Computed values

Task: estimate the r2SCAN meta-GGA result for Sc5Ga2Si (Fmmm).
Answer: cell parameter a 10.16 Å, b lattice parameter 10.16 Å and unit-cell parameter c 12.56 Å

Task: estimate the GGA-PBEsol result for rhombohedral Cs₄BeP₂ (R3̄m).
Answer: cell volume per atom 38.6 Å³ per atom

Q: What does HSE06 hybrid DFT give for tetragonal Zr₄Ti₇VMo₄ (I4mm) (two solute atoms near each other) (remark: doubtful: it includes the strain energy of another functional's geometry)?
A: The pair interaction energy E_int (negative values indicate attraction) is 0.274 eV.

Q: What does r2SCAN meta-GGA give for a Zn-on-Au substitution in monoclinic PdAu (C2/m) (substitution level 1/18)?
A: The energy of substitution is -1.06 eV.

Task: estimate the DD-r²SCANH+SOC result for a neutral missing Ca atom (4-fold site) in orthorhombic Ca₃TaN₃ (Cmcm) (28-atom host supercell).
Answer: calculated widest gap in the density of states around E_F 1.146 eV and calculated energy gap between occupied and unoccupied states 1.146 eV

Q: What does HISS give for a C-on-N substitution (site 1 of 4) in rhombohedral Hf₃Ti₄N₇ (R3̄m) (14.3% C substitution)?
A: The mean density of states in a window of roughly ±0.4 eV centred on E_F is 0.269 states/eV per atom.

Q: What does PBEsol+DMFT give for orthorhombic ordered MnP₀.₅As₀.₅ (Pmn2₁)?
A: The largest persistent d-electron local moment in the paramagnet is 1.283 Bohr magnetons and the maximum short-time (τ = 0) d-shell moment is 2.236 Bohr magnetons.

Task: estimate the SCAN+rVV10 result for the cubic NaMoF₆ (001) surface (Fm3̄m) (8.3-Å-thick slab).
Answer: maximum spin magnetic moment on a single atom 0.842 Bohr magnetons

Q: What does OFR2 give for an Au-on-Pd substitution in cubic CaYRhPd (F4̄3m) (substitution level 1/8) (remark: doubtful: it includes the strain energy of another functional's geometry)?
A: The energy of substitution is -0.16 eV.

Q: What does r2SCAN meta-GGA give for a (100)-oriented film of LaPtRhGe₂ (film thickness ~8 Å, plane indexed on the ordered lattice, Ni replacing the outermost Pt atoms)?
A: The vacuum work function is 3.94 eV.

Task: estimate the HISS result for the tetragonal Mg₂AgGaSe₄ (100) surface (I4̄2m) (6.0-Å-thick slab).
Answer: conduction band minimum below the vacuum level 4.11 eV

Task: estimate the HISS result for a two-dimensional structure of NbGeTe₄.
Answer: mean density of states in a window of roughly ±0.4 eV centred on E_F 0.303 states/eV per atom

Task: estimate the MS-PBEl result for rhombohedral Zr₃NbRu (R3m).
Answer: calculated E_g 0.00 eV

Task: estimate the r2SCAN meta-GGA result for a C-on-N substitution (next to 4 Sc) in rhombohedral ordered Sc₀.₅Al₀.₅N (R3m) (substitution level 1/16).
Answer: calculated widest gap in the density of states around E_F 2.216 eV and calculated energy gap between occupied and unoccupied states 0.000 eV

Task: estimate the PET-MAD-S 1.6+D3(BJ) (machine-learned potential) result for a Te-on-As substitution (site 2 of 3) in orthorhombic ordered Ga₀.₈Al₀.₂P₀.₄As₀.₆ (Imm2) (substitution level 1/15).
Answer: energy of substitution 0.39 eV

Q: What does SOGGA give for orthorhombic La₄PtNiPd₂ (Pmm2)?
A: The calculated E_g is 0.00 eV.

Task: estimate the SevenNet-0+D3(BJ) (machine-learned potential) result for tetragonal Ti₂GeO₆ (P4₂/mnm).
Answer: Voigt–Reuss–Hill shear modulus 101.0 GPa, VRH Young's modulus 260.5 GPa, C11 258.1 GPa, C12 166.9 GPa, C13 153.5 GPa and C33 431.9 GPa

Task: estimate the GGA-PBEsol result for a (110)-oriented film of ordered Hg₀.₅Zn₀.₅S (with a thickness of about 8 Å, orientation given in the ordered crystal's own axes).
Answer: conduction band minimum below the vacuum level 4.41 eV

Task: estimate the GGA-PBEsol result for neutral antisite Te on the Se sublattice (site 2 of 3) in orthorhombic Cd₆Se₅Te (Pmm2) (relative to the pure elements, supercell of 24 atoms).
Answer: ΔE_f 0.47 eV

Task: estimate the r2SCAN meta-GGA result for AlNb2C (Cm).
Answer: cell parameter a 5.360 Å, b lattice parameter 3.095 Å, unit-cell parameter c 7.244 Å, crystal density 6.412 g cm⁻³, mean nearest-neighbour (NN) spacing 2.352 Å and average bond length from Al to its 12 closest atoms 2.986 Å
In experiments on AlNb2C (P63/mmc), the density is 6.34 g/cm³ (polycrystal).

Task: estimate the DFT-LDA result for a neutral missing Br atom in trigonal Rb₂LiVBr₆ (P3̄m1) (30-atom host supercell).
Answer: mean density of states in a window of roughly ±0.4 eV centred on E_F 0.409 states/eV per atom, spin polarisation near the Fermi level 100 %, total magnetic moment per cell 7 Bohr magnetons and maximum spin magnetic moment on a single atom 2.348 Bohr magnetons

Task: estimate the AM05 result for the rhombohedral Cu₇In₆ (101̄1) surface (R3̄m) (4.4-Å-thick slab).
Answer: mean density of states in a window of roughly ±0.2 eV centred on E_F 0.474 states/eV per atom

Q: What does HSE06 hybrid DFT give for a Se-on-O substitution (site 3 of 4) in monoclinic Ti₆O₇ (C2/m) (substitution level 1/14)?
A: The mean density of states in a window of roughly ±0.4 eV centred on E_F is 0.233 states/eV per atom.

Task: estimate the DFT-LDA result for Zr3Nb3Pt2 (R32) (remark: doubtful: it includes the strain energy of another functional's geometry).
Answer: mixing energy relative to Nb₃Pt and Zr₃Pt in the Pm3̄n structure -11.09 meV per atom